| formula | space group | method | remark | result | experimental value |
|---|---|---|---|---|---|
| KFeSe2 | I-4m2 | r2SCAN | - | maximum on-site magnetic moment 3.47 Bohr magnetons; net magnetization 0.00 T; ferromagnetic stabilization energy relative to the lowest competing magnetic order -418 meV per magnetic atom | KFeSe2 (C2/c): ordered moment 3 μB (for Fe, moment perpendicular to chain) |
| Na2BeFeF6 | Immm | r2SCAN+U | - | maximum on-site magnetic moment 3.46 Bohr magnetons; net magnetization 0.00 T; ferromagnetic stabilization energy relative to the lowest competing magnetic order -1 meV per magnetic atom | - |
| Ag3O4 | P2_1/c | r2SCAN | the magnetic order is undecided | maximum on-site magnetic moment 0.12 Bohr magnetons; net magnetization 0.08 T; Fermi-level spin polarization magnitude 19 %; ferromagnetic stabilization energy relative to the lowest competing magnetic order 3 meV per magnetic atom | - |
| Li2MnWO6 | R3 | r2SCAN | the magnetic order is undecided | maximum on-site magnetic moment 2.44 Bohr magnetons; net magnetization 0.35 T; ferromagnetic stabilization energy relative to the lowest competing magnetic order 0.2 meV per magnetic atom | - |
| Zr4C3H | R-3m | r2SCAN | - | maximum on-site magnetic moment 0.10 Bohr magnetons; net magnetization 0.07 T; Fermi-level spin polarization magnitude 48 % | - |
| Yb4Rh7Ge6 | Im-3m | r2SCAN | the magnetic order is undecided | maximum on-site magnetic moment 0.38 Bohr magnetons; net magnetization 0.06 T; Fermi-level spin polarization magnitude 73 %; ferromagnetic stabilization energy relative to the lowest competing magnetic order 1 meV per magnetic atom | - |
| HfTaZn4 | F-43m | r2SCAN | - | maximum on-site magnetic moment 0.66 Bohr magnetons; net magnetization 0.00 T; Fermi-level spin polarization magnitude 0.0 %; ferromagnetic stabilization energy relative to the lowest competing magnetic order -40.1 meV per magnetic atom | - |
| AcCrS3 | R-3c | r2SCAN+rVV10 | - | maximum on-site magnetic moment 2.71 Bohr magnetons; net magnetization 0.00 T; ferromagnetic stabilization energy relative to the lowest competing magnetic order -30 meV per magnetic atom | - |
| Fe4Al | R-3m | r2SCAN | - | maximum on-site magnetic moment 2.63 Bohr magnetons; net magnetization 1.90 T; Fermi-level spin polarization magnitude 40 %; ferromagnetic stabilization energy relative to the lowest competing magnetic order 118 meV per magnetic atom | - |
| ScVB4 | Pmmm | r2SCAN | - | maximum on-site magnetic moment 0.82 Bohr magnetons; net magnetization 0.00 T; Fermi-level spin polarization magnitude 0.0 %; ferromagnetic stabilization energy relative to the lowest competing magnetic order -29 meV per magnetic atom | - |
| Zr4CoP | P4/mcc | r2SCAN | the magnetic order is undecided | maximum on-site magnetic moment 0.28 Bohr magnetons; net magnetization 0.01 T; Fermi-level spin polarization magnitude 1 %; ferromagnetic stabilization energy relative to the lowest competing magnetic order 2 meV per magnetic atom | - |
| Li2CuCoO4 | R-3m | r2SCAN+U | the magnetic order is undecided | maximum on-site magnetic moment 1.02 Bohr magnetons; net magnetization 0.35 T; ferromagnetic stabilization energy relative to the lowest competing magnetic order 0.0 meV per magnetic atom | - |
| Gd3Rh2B2N3 | I4/mmm | r2SCAN | the magnetic order is undecided | maximum on-site magnetic moment 6.91 Bohr magnetons; net magnetization 0.00 T; Fermi-level spin polarization magnitude 0.0 %; ferromagnetic stabilization energy relative to the lowest competing magnetic order -1 meV per magnetic atom | - |
| GdOs4Sb12 | Im-3 | r2SCAN | the magnetic order is undecided | maximum on-site magnetic moment 7.09 Bohr magnetons; net magnetization 0.19 T; Fermi-level spin polarization magnitude 26 % | - |
| NbV2Sn | P4_2/mmc | r2SCAN+rVV10 | - | maximum on-site magnetic moment 1.36 Bohr magnetons; net magnetization 0.00 T; Fermi-level spin polarization magnitude 0.0 %; ferromagnetic stabilization energy relative to the lowest competing magnetic order -43.7 meV per magnetic atom | - |
| CsMnTe2 | I-4m2 | r2SCAN | - | maximum on-site magnetic moment 4.18 Bohr magnetons; net magnetization 0.31 T; Fermi-level spin polarization magnitude 100 %; ferromagnetic stabilization energy relative to the lowest competing magnetic order 26 meV per magnetic atom | - |